DFT-PBEsol run on TiHfCN in R-3m, (11-20) surface, 7.8 Å film finished: surface energy σ = 3.35 J/m2
DFT-PBE run on Pt5ZnP in P4/mmm, Se substituting for P, 1 in 4 finished: average DOS within approximately ±0.4 eV of the Fermi level = 0.383 states/eV per atom
DFT-PBEsol run on Ba-122 (BaFe2As2), (101) surface, t_film = 3.7 Å (remark: doubtful) finished: average DOS within approximately ±0.2 eV of the Fermi level = 0.861 states/eV per atom
DFT (LDA) run on ordered Cd0.2Zn0.8Se in I-4m2, (100) surface, t_film = 4.1 Å (remark: doubtful: it includes the strain energy of another functional's geometry) finished: surface energy σ = 0.41 J/m2
DFT (r2SCAN) run on ordered Cs0.75K0.25NaSe in P-43m finished: harmonic average of the effective mass of holes over crystal directions = 1.948 m0, highest Γ-point phonon frequency of the simulation cell = 150.9 cm⁻¹
DFT (LDA) run on Ge2Bi2S5 in Cm finished: electron effective mass = 0.19 m0
DFT (r2SCAN) run on Si2GeN4 in P1, neutral nitrogen vacancy (site 9 of 16), supercell size: 28 atoms finished: mean radial displacement of the defect's first coordination shell (positive outward) = -0.088 Å, maximum host-atom displacement Δr_max = 0.185 Å
DFT-PBE run on PbTiO2S in P4mm, neutral sulfur vacancy, relative to the pure elements, supercell of 30 atoms finished: formation energy = 2.77 eV
DFT-PBEsol run on KHgSb in P63/mmc, (11-20) surface, 4.8 Å film finished: conduction band minimum below the vacuum level = 2.59 eV
PET-OMat-S (machine-learned potential) run on Ta3W2Cr3N4 in P4mm finished: incompressibility = 309 GPa
DFT-PBEsol run on GeSi5N8 in R-3m, neutral N vacancy (next to 1 Ge and 3 Si), 28-atom cell finished: calculated widest DOS gap near the Fermi level E_F = 0.832 eV, calculated energy separation between the highest filled and lowest empty states = 0.000 eV
PET-OMAD-S (machine-learned potential) run on In2AlP2As in Cm finished: enthalpy of formation = -0.29 eV/atom